Computed values

1. CsRbNa2TiO4 (No. 46): r2SCAN+rVV10 B_0 38 GPa
2. Hf5BN3 (Cm): DFT (r2SCAN) B_0 212 GPa
3. MoSb2Te (P-1): DFT (r2SCAN) B_0 48 GPa
4. KHf2N3 (P63/mmc): DFT (r2SCAN) B_0 144 GPa
5. Ta2SnN (No. 164): DFT (r2SCAN) B_0 76 GPa
6. LiCaLaTeO6 (No. 7): DFT (r2SCAN) B_0 94 GPa
7. Zn2OH(OH) (No. 36): DFT (r2SCAN) B_0 32 GPa
8. stannite Cu2HgSiTe4: DFT-PBEsol B_0 57 GPa
9. Ag2Nb2MoO8F2 (No. 39): r2SCAN+rVV10 B_0 74 GPa
10. NaScSnN2 (P63mc): r2SCAN+rVV10 B_0 77 GPa
11. TiO2 (No. 221): r2SCAN+rVV10 B_0 149 GPa; vs expt.: TiO2 (phase not stated): bulk modulus = 214 GPa (adiabatic)
12. Zr6Ge5 (Ibam): DFT (r2SCAN) B_0 126 GPa